Simulation summary

CrFeIr6 (P4/mmm), superlattice with 1/1 periodicity by hybrid DFT (HSE06) (remark: doubtful: it includes the strain energy of another functional's geometry) → formation enthalpy -0.15 eV atom⁻¹
Rb2Cu2SSe (Amm2) by AM05 (remark: doubtful: it includes the strain energy of another functional's geometry) → formation enthalpy -0.67 eV atom⁻¹
TiO (P-62m) by RPA@r2SCAN → formation enthalpy -2.71 eV atom⁻¹; vs experimental value: TiO (phase not stated): formation enthalpy = -518.4 kJ/mol (298 K)
CaYPd4Si2P2 (P4mm), 1 + 1 superlattice by SevenNet-l3i5 (machine-learned potential) → formation enthalpy -0.92 eV atom⁻¹
Mg2Cd2CoCu3 (P4/mmm), superlattice with 2/2 periodicity by hybrid DFT (HSE06) (remark: doubtful: it includes the strain energy of another functional's geometry) → formation enthalpy -0.03 eV atom⁻¹
ordered TaAs0.5P0.5 (Imm2), superlattice with 1/1 periodicity by RPA@r2SCAN → formation enthalpy -0.82 eV atom⁻¹
CeCuSi (P6_3/mmc) by hybrid DFT (HSE06) → formation enthalpy -0.93 eV atom⁻¹
V2CoIrNi2Si6 (Pm), superlattice with 1/1 periodicity by r2SCAN+rVV10 → formation enthalpy -0.45 eV atom⁻¹
HfMn2AsP (Pmmn), superlattice with 2/2 periodicity by PET-OMat-S (machine-learned potential) → formation enthalpy -0.56 eV atom⁻¹
Ca2Mg2TaNbN6 (P1), 2 + 2 superlattice by MS-B86bl (remark: doubtful: it includes the strain energy of another functional's geometry) → formation enthalpy -0.96 eV atom⁻¹
Mo2Cu3Ni3 (P-6m2) by DFT (PBEsol) → formation enthalpy 0.19 eV atom⁻¹
K2Na2PoTe (P4/nmm), superlattice with 2/2 periodicity by DFT (r2SCAN) → formation enthalpy -1.14 eV atom⁻¹